| crystal | system | theory | remark | hopping barrier for (001) biaxial strain of +2% [eV] |
|---|---|---|---|---|
| hcp Ti | helium interstitial migration, path: the lowest for long-range travel | PBEsol | a rival form or path lies close; it may have changed its form; this method missed its lab check | 0.280 |